First-principles data

Rb₂Te₂ [#55], gap: HSE06, wavelength: 589, thickness: 500 by r2SCAN with spin-orbit coupling, by independent particles and with the shift to HSE06's gap (remark: rough) -> α at 589 nm with spin–orbit interaction 9.40 per μm